Computed values

| crystal | symmetry | functional | result |
|---|---|---|---|
| intermetallic Sc$_2$Zn$_2$Al | Immm | DFT (r2SCAN) | average partial charge on scandium by Bader partitioning 1.47 e; average partial charge on zinc by Bader partitioning -1.65 e; average partial charge on aluminum by Bader partitioning 0.37 e |
| Co3NiP2 | Pmc21 | DFT (r2SCAN) | average partial charge on cobalt by Bader partitioning 0.20 e; average partial charge on nickel by Bader partitioning 0.29 e; average partial charge on phosphorus by Bader partitioning -0.44 e |
| La$_6$CP$_2$S$_3$ | C2/m | r²SCAN+rVV10 | average partial charge on lanthanum by Bader partitioning 1.67 e; average partial charge on carbon by Bader partitioning -2.08 e; average partial charge on phosphorus by Bader partitioning -1.79 e; average partial charge on sulfur by Bader partitioning -1.45 e |
| Sr6Au2Ga | Fmmm | r²SCAN+rVV10 | average partial charge on strontium by Bader partitioning 1.03 e; average partial charge on gold by Bader partitioning -2.09 e; average partial charge on gallium by Bader partitioning -1.97 e |
| rubidium barium manganese fluoride (RbBa$_2$Mn$_2$F$_{11}$) | I4/mmm | r²SCAN+U | average partial charge on rubidium by Bader partitioning 0.95 e; average partial charge on barium by Bader partitioning 1.74 e; average partial charge on manganese by Bader partitioning 2.02 e; average partial charge on fluorine by Bader partitioning -0.77 e |
| Ti$_4$InAsN$_2$ | P$\bar{6}$m2 | DFT (r2SCAN) | average partial charge on titanium by Bader partitioning 1.49 e; average partial charge on indium by Bader partitioning -0.87 e; average partial charge on arsenic by Bader partitioning -1.23 e; average partial charge on nitrogen by Bader partitioning -1.93 e |
| GdMgGa | P-62m | DFT (r2SCAN) | average partial charge on gadolinium by Bader partitioning 1.32 e; average partial charge on magnesium by Bader partitioning 1.36 e; average partial charge on gallium by Bader partitioning -2.68 e |
| intermetallic CaScAgSn | F$\bar{4}$3m | DFT (r2SCAN) | average partial charge on calcium by Bader partitioning 1.32 e; average partial charge on scandium by Bader partitioning 1.45 e; average partial charge on silver by Bader partitioning -1.09 e; average partial charge on tin by Bader partitioning -1.67 e |
| intermetallic Co$_2$Ni | C2/m | DFT (r2SCAN) | average partial charge on cobalt by Bader partitioning 0.07 e; average partial charge on nickel by Bader partitioning -0.13 e |
| LiLa4Cd3 | I4/mmm | DFT (r2SCAN) | average partial charge on lithium by Bader partitioning 0.83 e; average partial charge on lanthanum by Bader partitioning 0.94 e; average partial charge on cadmium by Bader partitioning -1.53 e |
| cesium yttrium actinium selenide (Cs$_3$YAc$_2$Se$_6$) | C2/m | r²SCAN+rVV10 | average partial charge on cesium by Bader partitioning 0.78 e; average partial charge on yttrium by Bader partitioning 1.99 e; average partial charge on actinium by Bader partitioning 2.00 e; average partial charge on selenium by Bader partitioning -1.39 e |
| zirconium ruthenium silicide (Zr$_2$RuSi$_2$) | C2/m | DFT (r2SCAN) | average partial charge on zirconium by Bader partitioning 1.48 e; average partial charge on ruthenium by Bader partitioning -1.37 e; average partial charge on silicon by Bader partitioning -0.79 e |
| Li2NiPdCd2In2 | P-4m2 | DFT (r2SCAN) | average partial charge on lithium by Bader partitioning 0.85 e; average partial charge on nickel by Bader partitioning -0.54 e; average partial charge on palladium by Bader partitioning -0.89 e; average partial charge on cadmium by Bader partitioning -0.10 e; average partial charge on indium by Bader partitioning -0.04 e |
| potassium radium chloride (K$_4$RaCl$_6$) | Cmcm | r²SCAN+rVV10 | average partial charge on potassium by Bader partitioning 0.85 e; average partial charge on radium by Bader partitioning 1.65 e; average partial charge on chlorine by Bader partitioning -0.84 e |
| intermetallic Y$_2$Zn$_2$In$_3$ | Cmcm | DFT (r2SCAN) | average partial charge on yttrium by Bader partitioning 1.59 e; average partial charge on zinc by Bader partitioning -0.30 e; average partial charge on indium by Bader partitioning -0.86 e |
| MgZn5Ga6 | P2/m | DFT (r2SCAN) | average partial charge on magnesium by Bader partitioning 1.57 e; average partial charge on zinc by Bader partitioning 0.00 e; average partial charge on gallium by Bader partitioning -0.26 e |
| intermetallic VRhGa | P6$_3$/mmc | DFT (r2SCAN) | average partial charge on vanadium by Bader partitioning 0.95 e; average partial charge on rhodium by Bader partitioning -1.09 e; average partial charge on gallium by Bader partitioning 0.13 e |
| intermetallic CaPd$_2$Zn | R$\bar{3}$m | DFT (r2SCAN) | average partial charge on calcium by Bader partitioning 1.41 e; average partial charge on palladium by Bader partitioning -0.80 e; average partial charge on zinc by Bader partitioning 0.19 e |
| Ba$_4$GeN$_4$ | P$\bar{1}$ | DFT (r2SCAN) | average partial charge on barium by Bader partitioning 1.31 e; average partial charge on germanium by Bader partitioning 1.76 e; average partial charge on nitrogen by Bader partitioning -1.75 e |
| magnesium indium vanadium chloride (MgInVCl$_6$) | C2 | r²SCAN+U+rVV10 | average partial charge on magnesium by Bader partitioning 1.74 e; average partial charge on indium by Bader partitioning 0.88 e; average partial charge on vanadium by Bader partitioning 1.77 e; average partial charge on chlorine by Bader partitioning -0.73 e |
| intermetallic La$_2$IrPtZn | P4/nmm | DFT (r2SCAN) | average partial charge on lanthanum by Bader partitioning 1.47 e; average partial charge on iridium by Bader partitioning -1.67 e; average partial charge on platinum by Bader partitioning -1.56 e; average partial charge on zinc by Bader partitioning 0.29 e |
| intermetallic La$_3$Co$_4$Sn$_4$ | I$\bar{4}$3m | DFT (r2SCAN) | average partial charge on lanthanum by Bader partitioning 1.34 e; average partial charge on cobalt by Bader partitioning -0.32 e; average partial charge on tin by Bader partitioning -0.69 e |
| intermetallic TaZn | Cmme | DFT (r2SCAN) | average partial charge on tantalum by Bader partitioning 0.28 e; average partial charge on zinc by Bader partitioning -0.28 e |
| tantalum platinum selenide (TaPt$_2$Se$_3$) | P2$_1$/m | r²SCAN+rVV10 | average partial charge on platinum by Bader partitioning -0.33 e; average partial charge on tantalum by Bader partitioning 1.78 e; average partial charge on selenium by Bader partitioning -0.37 e |